Simulation summary

| formula | symmetry | theory | electronic density of states at the Fermi level N(EF) [per eV per atom] |
|---|---|---|---|
| Rh2Sc3Si2 | Pbcm | r2SCAN meta-GGA | 0.61 |
| CuP2Sr2 | C2/m | r2SCAN meta-GGA | 0.026 |
| Co12Fe5Y2 | R-3m | r2SCAN meta-GGA | 0.80 |
| NiPdSn4 | P4/mmm | r2SCAN meta-GGA | 0.37 |
| YNiGe | Pnma | r2SCAN meta-GGA | 0.54 |
| Al3MnSr | Pm-3m | r2SCAN meta-GGA | 0.086 |
| Sr2Ag9Zn6 | P6/mmm | r2SCAN meta-GGA | 0.32 |
| AuInMg6 | P-6m2 | r2SCAN meta-GGA | 0.30 |